Calculated properties

HgMgPb₂S₄ (space group Pmm2, no. 25)
functional: PBEsol
remark: without LO-TO splitting
highest optical phonon frequency at Γ: 252 1/cm

NiAu5 (space group C2/m)
functional: EAM (force field)
remark: doubtful: it relaxed to a cell whose proportions differ from the given one's by over 8%; without LO-TO splitting
highest optical phonon frequency at Γ: 168 1/cm

Zn₂CaS₃ (space group C2/m, no. 12)
functional: HSE06
remark: without LO-TO splitting
highest optical phonon frequency at Γ: 308 1/cm

Ga₄InAs₃P₂ (space group R3m, no. 160)
functional: PET-OMat-S (machine-learned potential)
remark: without LO-TO splitting
highest optical phonon frequency at Γ: 347 1/cm

Sr2NiAg (space group P63/mmc)
functional: MACE-MPA-0 (machine-learned potential)
remark: without LO-TO splitting
highest optical phonon frequency at Γ: 167 1/cm

ordered ZnSe₀.₂Te₀.₈ (space group I4̄, no. 82)
functional: MACE-MPA-0 (machine-learned potential)
remark: without LO-TO splitting
highest optical phonon frequency at Γ: 187 1/cm

Ti4InSiC2 (space group P-6m2)
functional: PBEsol
remark: without LO-TO splitting
highest optical phonon frequency at Γ: 648 1/cm

Ni₄PdCo₂Pt (space group P4̄m2, no. 115)
functional: SevenNet-l3i5 (machine-learned potential)
remark: without LO-TO splitting
highest optical phonon frequency at Γ: 253 1/cm

Fe₂AgSbTe₄ (space group I4̄2m, no. 121)
functional: SevenNet-l3i5 (machine-learned potential)
remark: not the ground state; doubtful: it relaxed to a cell whose proportions differ from the given one's by over 8%; without LO-TO splitting
highest optical phonon frequency at Γ: 255 1/cm

PtMg₂Sr (space group Cmcm, no. 63)
functional: PET-OMat-S (machine-learned potential)
remark: without LO-TO splitting
highest optical phonon frequency at Γ: 259 1/cm

HfTi2N3 (space group P21/m)
functional: r2SCAN
remark: without LO-TO splitting
highest optical phonon frequency at Γ: 607 1/cm

Ba₄As₂S (space group Fd3̄m, no. 227)
functional: PBEsol
remark: without LO-TO splitting
highest optical phonon frequency at Γ: 167 1/cm